DFT results

Within r2SCAN, the Co_{Fe}⁰ defect in titanium iron cobalt antimonide Ti2FeCoSb2 (space group P-4m2) (24-site supercell, all Δμ = 0 relative to the elemental phases) is found to have an energy of formation of -1.0 eV.
Within HSE06, the V_{Al}⁰ defect in yttrium indium aluminum nitride YInAlN3 (space group P21) (36-site supercell, all Δμ = 0 relative to the elemental phases) is found to have an energy of formation of 9.8 eV.
A neutral Al vacancy (13-fold site) in RuGa2Al6 (space group P31m) (27-atom cell, from the pure elements) was studied in PET-OMAD-S (machine-learned potential), where its energy of formation equals 0.4 eV.
Within PBEsol, the V_{Ti}⁰ defect (next to 4 Al, 6 Cu and 4 Ti) in intermetallic Ti2CoCu3Al2 (space group Pm) (32-site supercell, all Δμ = 0 relative to the elemental phases) is found to have an energy of formation of 1.9 eV.
The V_{Ti}⁰ defect in Mg2TiO4 (dimagnesium titanate) (space group Pbam) (28-site supercell, all Δμ = 0 relative to the elemental phases) was studied in PBEsol, where its energy of formation equals 15.4 eV.
Within r2SCAN, a neutral Cu-on-Ir antisite in MgSc4Ir2Cu (space group R-3m) (32-atom cell, from the pure elements) is found to have an energy of formation of 2.0 eV.
The V_{Cd}⁰ defect (site 2 of 2) in magnesium cadmium zinc telluride Mg2Cd2ZnTe5 (space group Cm) (40-site supercell, all Δμ = 0 relative to the elemental phases) was studied in r²SCAN+D3(BJ)+SOC (remark: doubtful: it includes the strain energy of another functional's geometry), where its energy of formation equals 2.8 eV.
Within r²SCAN+SOC, the V_{Ca}⁰ defect (16-fold site) in intermetallic Ca3Pd7Ag2 (space group C2/m) (36-site supercell, all Δμ = 0 relative to the elemental phases) (remark: doubtful: it includes the strain energy of another functional's geometry) is found to have an energy of formation of 3.1 eV.
The N_{i}⁰ defect in intermetallic Sr5Pd2Ag (space group Fmmm) (32-site supercell, all Δμ = 0 relative to the elemental phases) was studied in PBEsol (remark: doubtful: it relaxed to a cell whose proportions differ from the given one's by over 8%), where its energy of formation equals -0.6 eV.
Within optB88-vdW, the C_{i}⁰ defect in intermetallic Ca3MgPd8 (space group Cm) (36-site supercell, all Δμ = 0 relative to the elemental phases) (remark: doubtful: it includes the strain energy of another functional's geometry) is found to have an energy of formation of 2.0 eV.
Within PBEsol, a neutral S-on-Te antisite in Zn4S2SeTe (space group Pmm2) (32-atom cell, from the pure elements) is found to have an energy of formation of -0.9 eV.
Within PBEsol, the Pt_{Mo}⁰ defect (site 1 of 4) in intermetallic W2Mo7Pt3 (space group Pm) (24-site supercell, all Δμ = 0 relative to the elemental phases) is found to have an energy of formation of -0.8 eV.
Within r2SCAN, the N_{i}⁰ defect in intermetallic VPdNi4 (space group F-43m) (24-site supercell, all Δμ = 0 relative to the elemental phases) is found to have an energy of formation of 0.9 eV.
Within r²SCAN+D3(BJ), a neutral Se vacancy in SrScAgSSe2 (space group Cmcm) (36-atom cell, from the pure elements) is found to have an energy of formation of 2.9 eV.
Within HSE06, a neutral Te vacancy (site 7 of 9) in a sheet of Bi3InSb2Te9 (30-atom cell, from the pure elements) is found to have an energy of formation of 1.4 eV.
Within HSE06, the C_{i}⁰ defect in intermetallic NiAu3 (space group P4/mmm) (32-atom supercell, Au-rich conditions) (remark: doubtful: it includes the strain energy of another functional's geometry) is found to have an energy of formation of 1.0 eV.
Within SevenNet-0 (machine-learned potential), the Sn_{As}⁰ defect in Sn3Sb2As (space group I4/mmm) (30-site supercell, all Δμ = 0 relative to the elemental phases) is found to have an energy of formation of 0.2 eV.
Within PBEsol, a neutral Ag-on-Sc antisite in Sc2FeAg (space group P4/mmm) (32-atom cell, from the pure elements) is found to have an energy of formation of 1.1 eV.
The V_{Fe}⁰ defect (14-fold site) in Fe6BSi2 (space group P31m) (27-site supercell, all Δμ = 0 relative to the elemental phases) was studied in r²SCAN+rVV10, where its energy of formation equals 2.1 eV.
Within r2SCAN, the Ge_{i}⁰ defect in CrMn2GeS6 (space group R3) (30-site supercell, all Δμ = 0 relative to the elemental phases) (remark: doubtful) is found to have an energy of formation of 0.6 eV.
The Fe_{Ir}⁰ defect in intermetallic Fe7Ir (space group I4/mmm) (32-atom supercell, Fe-rich conditions) was studied in MACE-MPA-0 (machine-learned potential), where its energy of formation equals 0.0 eV.
Within PBEsol, the V_{Zn}⁰ defect (next to 2 S and 2 Se) in Zn3CdS3Se (space group Pma2) (32-site supercell, all Δμ = 0 relative to the elemental phases) is found to have an energy of formation of 3.6 eV.
A neutral Cd vacancy (site 4 of 5) in Cd5ZnS4Te2 (space group P3m1) (36-atom cell, from the pure elements) was studied in PBEsol, where its energy of formation equals 1.1 eV.
Within HSE06, the V_{Na}⁰ defect (site 1 of 3) in MnNa2SiSe4 (space group P-4) (32-site supercell, all Δμ = 0 relative to the elemental phases) (remark: doubtful: it includes the strain energy of another functional's geometry) is found to have an energy of formation of 3.0 eV.